Within r2SCAN+rVV10, vacancy-compensated Ba-doped Pca2₁ ZrO2, Ba on 3.12% of cation sites and vacancies on 1.56% of O sites (in-plane cell vectors of the polar phase's (111) plane scaled by 0% biaxial strain, own orientation of lowest energy, one special quasi-random Zr31BaO63 cell) is found to have an effective coordination of Ba atoms of 7.0, an average first-shell bond length of Ba of 2.600 Å, an effective coordination of Zr atoms of 6.6, an average first-shell bond length of Zr of 2.143 Å, an effective coordination of O atoms of 3.3 and an average first-shell bond length of O of 2.143 Å. Within HSE06 hybrid DFT, tetragonal (P42/nmc) ZrO2 with La on 12.5% of the cation sites and compensating vacancies on 3.12% of the O sites, with the dopants filling adjacent cation planes in turn, normal to the polar phase's a axis (stress-free, Zr28La4O62 cell) (remark: not checked against measurements; the tetragonal cell is distorted, and is tetragonal only on average) is found to have a shortest pseudocubic lattice parameter of 5.157 Å, a middle pseudocubic lattice parameter of 5.196 Å and a longest edge of the pseudocubic cell of 5.208 Å. Within r2SCAN+rVV10, the reaction SiH4(g) + Cl* → H* + SiH3Cl(g) (exchange with a surface group; the two bonds swap partners) at a surface Sn atom next to Ge on Ge(001)-(2×1):Cl (in-plane supercell area 2.56 nm²) is found to have a H-Sn bond length of the newly formed bond in the product of 1.70 Å. Within rev-vdW-DF2//r2SCAN+rVV10, an inhibitor layer of chlorotrimethylsilane (bound by SiMe3Cl → SiC3H9* + Cl*) on clean Cu(111) (in-plane cell area 1.48 nm²) (remark: r2SCAN+rVV10 missed its lab check on layers' densities and losses; this layer may not form) is found to have a reaction energy per added molecule from 0 to 0.7 per nm² of -0.57 eV, a reaction energy per added molecule from 0.7 to 1.3 per nm² of -0.66 eV, a reaction energy per added molecule from 1.3 to 2 per nm² of -0.79 eV and a reaction energy per added molecule from 2 to 2.7 per nm² of 1.21 eV. A Ga atom (bonded to 4 O at 1.84 to 1.89 Å) in am-Ga2O3 (no defects, quench #4) was studied in HSE06 on r2SCAN geometries (remark: such values missed their lab check; a learned potential made the glass), where its quadrupole interaction constant C_Q of the ⁷¹Ga nucleus equals -9.1 MHz. The reaction [C2H3O2]* + Ru(acac)2(CO)2 → [C2H3O2]Ru(acac)2(CO)* + CO (Ru(acac)2(CO)2 = bis(acetylacetonato)dicarbonylruthenium) at a full inhibitor layer of acetic acid (bound by AcOH + OH* → C2H3O2* + H2O; 3.4 per nm²), less one molecule per cell, on amorphous SiO2 with 4.1 OH per nm² (1.45 nm² cell) was studied in r2SCAN+rVV10 (remark: not checked against measurements; one patch of a glass that a learned potential made; the slab has a lower form), where its adsorbed-product state energy with respect to the isolated reactants equals 0.35 eV. Within HSE06//r2SCAN+rVV10, the aminated (001) face of monoclinic-phase HfO2 carrying 3.8 bridge-bonded NH2 and 3.8 bridge-bonded OH per square nanometer, after adsorbing 3.8 molecules of HF per square nanometer (1.05 nm² slab cell) (remark: a rebuilt layer, which a real surface needn't reach; the starting surface has a lower form) is found to have a vacuum-referenced valence-band maximum (VBM) of the slab of -5.50 eV and a vacuum-aligned CBM energy of the slab of -0.54 eV. Within B2GP-PLYP-D3(BJ)//ωB97X-D3(BJ), the gas-phase dissociation InMe3(SMe2) → InMe2(SMe2) + CH3 (remark: not checked against measurements) is found to have a 0 K bond dissociation energy of 2.76 eV.